Calculations on C10H14O4 (#5) with r2SCAN+rVV10 shifted to the HSE06 gap yield a refractive index at long wavelengths of 1.60, an electronic permittivity of 2.55, a refractive index at 589 nm of 1.61, a birefringence at long wavelengths of 0.032, a birefringence at 589 nm of 0.033 and a Abbe number of 79.